Formula, Space group, Case, Theory, Remark, Azimuthally averaged tensile surface stress [N/m]
(01-12)-oriented Zr3TiN4 surface, "R-3m, No. 166", "top layer half a plane of N, then half a plane of Zr, half a plane of N and ZrTi", r²SCAN, -, 0.6
(100)-oriented olivine Mn2GeS4 surface, -, "top layer Mn, then 2 S", r²SCAN, -, -0.9
(10-2)-oriented Cs6Cr2O7 surface, "P21/c, No. 14", "top layer CsO, then Cs", r2SCAN+U, "The ionisation energy lies outside the usual range, so it may be wrong", 0.5
TeOF2, P21, "(100) surface, ending in half a plane of F over Te", r²SCAN, -, 0.1